Computed values

| crystal | system | theory | remark | result |
|---|---|---|---|---|
| germanium (100) surface in the 2×1 reconstruction with one fluorine atom at each end of every dimer | etch step (*Ge)2GeF2 + HF(g) → (*Ge)GeF3 + *GeH (HF breaking the Ge-Ge back bond; once the site has reacted with 1 F2), periodic slab with a lateral area of 1.28 nm² | transition-state theory on HSE06-D3(BJ)//r2SCAN+rVV10 | r2SCAN+rVV10 missed its lab check on barriers | log10 of the rate of crossing the barrier in s⁻¹ (from the gas at 1 Torr, per free site, 25 °C) -20.3; log10 of the rate of crossing the barrier in s⁻¹ (from the gas at 1 Torr, per free site, 250 °C) -10.1; log10 of the rate of crossing the barrier in s⁻¹ (from the gas at 1 Torr, per free site, 600 °C) -4.6; log10 of the rate constant of crossing the barrier in s⁻¹ (from the adsorbed state, 25 °C) -17.2; log10 of the rate constant of crossing the barrier in s⁻¹ (from the adsorbed state, 250 °C) -4.1; log10 of the rate constant of crossing the barrier in s⁻¹ (from the adsorbed state, 600 °C) 2.8 |
| bare W(110) | reaction SiH3(NiPr2) → SiH3* + NiPr2* (SiH3(NiPr2) = (diisopropylamino)silane), 1.13 nm² cell, gas at 10 Pa | transition-state theory on rev-vdW-DF2//r2SCAN+rVV10 | this method missed its lab check on sticking probabilities; the product can fall back, so it assumes a further step that takes 1 s; with estimated vibrations | log10 of the net rate per site in s⁻¹, ignoring competing reactions (150 °C) -1.8; log10 of the net rate per site in s⁻¹, ignoring competing reactions (250 °C) -1.4; log10 of the net rate per site in s⁻¹, ignoring competing reactions (350 °C) -1.1; log10 of the net rate per site in s⁻¹, ignoring competing reactions (450 °C) -0.9 |
| free-standing rs-MgO(100) (bulk space group Fm-3m, thickness of 8 cation layers) | 2×2 cell, with 1 × (O replaced by 2 Cl) on each face per 35 Å² cell | r2SCAN+rVV10 | not checked against measurements; the k-mesh can miss a band edge | ionisation energy (mean of both faces) 7.92 eV; electron affinity (mean of both faces) 3.50 eV; theoretical band gap (counting any surface states) 4.4 eV |
| a-InGaO (In:Ga = 1:5) | O atom (neighbours Ga at 1.85 Å (which has 2 O), Ga at 1.88 Å (5 O), Ga at 1.93 Å (5 O); 3.0 Å from the defect) at an O vacancy holding one H (charge 0; as H on metal; the missing O was bonded to 3 Ga; nearest metals Ga at 1.8 Å, Ga at 2.1 Å, Ga at 2.3 Å, Ga at 3.2 Å and Ga at 3.3 Å) | HSE06 on r2SCAN geometries | not checked against measurements; a learned potential made the glass; it may ionize in a larger cell; this form is never the stable one in HSE06 | isotropic ¹⁷O hyperfine coupling -68.6 MHz; principal ¹⁷O hyperfine value (smallest in size) -58.0 MHz; principal ¹⁷O hyperfine value (middle in size) -58.6 MHz; principal ¹⁷O hyperfine value (largest in size) -89.1 MHz |
| one hydrogen atom introduced into the amorphous TaN structure | in one cell, at the most stable site, with nearby atoms Ta 1.86, Ta 1.92, N 2.23 Å away, without zero-point energy | r2SCAN meta-GGA | not checked against measurements; a learned potential made the glass | solution energy at the most stable site (per atom, from H2 gas) -0.26 eV |
| bare C54-TiSi2(001) | reaction [C2H3O2]* + Ru(tmm)(CO)3 → [C2H3O2]Ru(tmm)(CO)2* + CO (Ru(tmm)(CO)3 = tricarbonyl(trimethylenemethane)ruthenium) at a full inhibitor layer of acetic acid (bound by AcOH → C2H3O2* + H*; 3.2 per nm²), less one molecule per cell,, 1.57 nm² cell, gas at 10 Pa | transition-state theory on optB88-vdW//r2SCAN+rVV10 | not checked against measurements; an unconfirmed saddle; the slab has a lower form; with estimated vibrations | log10 of the reverse rate constant in s⁻¹ (250 °C) 12.5; log10 of the reaction probability per collision (250 °C) -10.7 |
| fragmentation of gaseous GeF$_2$(NH$_2$)$_2$ into GeF$_2$(NH$_2$) and NH$_2$⁻ upon electron capture | - | ωB97M-V//ωB97X-D3(BJ) | not checked against measurements | thermochemical threshold energy at 0 K 3.12 eV |
| single gas-phase pair of neutral Sc and Pd atoms | lowest electronic state found, classical scattering, repulsive part of the potential, vs. center-of-mass energy | scalar-relativistic PBE0 | not checked against measurements | momentum-transfer cross section (at 100 eV) 3.80 Å²; momentum-transfer cross section (at 300 eV) 2.41 Å²; momentum-transfer cross section (at 1000 eV) 1.35 Å²; momentum-transfer cross section (at 3000 eV) 0.688 Å² |
| the reaction AlH(CH3)Cl* → Al(CH3)Cl* + H* on Al/Ir-terminated IrAl(110) | - | harmonic transition-state theory on r2SCAN+rVV10//rev-vdW-DF2 | the same calculation in rev-vdW-DF2 missed its lab check on barriers; no saddle was found on the path | log10 of the backward rate constant in s⁻¹ (300 °C, per site at unit coverages) 11.9; log10 of the reaction probability per collision from the gas (300 °C) 0.0 |
| Cl-terminated Si(001)-(2×1) | reaction BH3(g) + Cl* → BH2* + HCl(g) (exchange with a surface group; the two bonds swap partners) at a surface Si atom, periodic cell with a 2.36 nm² cross section | r2SCAN+rVV10 | its k-points omit Γ, so the gap may be too wide | lowest unoccupied level of the slab (after the step, with any gaseous product gone, relative to vacuum) -4.47 eV |
| non-crystalline In–Ga–Zn oxide with [In]:[Ga]:[Zn] = 1:1:2 | O atom (bonded to 2 Ga and 1 Zn at 1.83 to 1.87 Å), defect-free, melt-quenched sample 2 | r2SCAN meta-GGA | such values missed their lab check; a learned potential made the glass | quadrupole coupling C_Q of ¹⁷O 5.39 MHz; field-gradient asymmetry η 0.27 |
| 4H-carborundum | substitutional N on the C site complexed with a Si vacancy defect, 4H polytype, charge -1, spin 1, on the hexagonal site of C and the quasi-cubic site of Si, about Cs symmetry, nucleus: Si with 4 C at 1.84 to 1.90 Å, 1.84 Å from the atom with the most spin, mean of 2 alike | r2SCAN on HSE06 geometries | - | net spin on the atom (in its Voronoi cell) 0.013 electrons |
| single gas-phase pair of neutral Tc and Ba atoms | lowest state found, E(AB) − E(A) − E(B) | scalar-relativistic PBE0 | not checked against measurements | interaction energy (0.35 Å apart) 8921.5 eV; interaction energy (0.4 Å apart) 6156.7 eV; interaction energy (0.45 Å apart) 4441.6 eV; interaction energy (0.5 Å apart) 3292.1 eV; interaction energy (0.6 Å apart) 1869.4 eV; interaction energy (0.7 Å apart) 1080.8 eV |
| unsaturated bond on a Si atom bonded to three N atoms, close to the interface of Si$_3$N$_4$ on the polar faces of Al$_{0.25}$Ga$_{0.75}$N | 5.1 Å into the amorphous Si3N4 from interface 2, the N face, (000-1), of Al0.25Ga0.75N against Si3N4, total charge 0, reaction: Si• + HF → Si-F + H | r2SCAN meta-GGA | one path at one site in one model; the start was held apart, and is no minimum; the path dips below its start; not checked against measurements | energy of the initial state relative to the neutral dangling bond alone and HF in the gas -0.25 eV |
| non-crystalline Al$_3$O$_3$N | reaction Al-O + H2O → Al-OH + H-O of one molecule with one Al-O bond, at one 1.74 Å bond picked for a low transition state, with the attacked Al bonded to 3 O and 1 N, and the leaving O to 3 Al at angles of 117° and 126° to the bond, at the transition state | r2SCAN+rVV10 | a learned potential made the glass; other bonds change too; the attacked bond doesn't fully break | Bader charge of the attacked Al 2.48 e; Bader charge of the leaving O -1.60 e; Bader charge of the molecule's O -1.44 e; Bader charge of the transferred H 0.64 e |
| the reaction cod* → cyclo[CCH2CH2CHCHCH2CH2CH]* + H* on Ir(211) | cod: 1,5-cyclooctadiene | rev-vdW-DF2 | - | C-H distance in the transition state (breaking bond) 1.49 Å; magnitude of the transition state's imaginary frequency (rigid slab) 648 cm-1; net Bader charge on the adsorbate in the transition state -0.20 e; zero-point correction to the forward barrier -0.17 eV |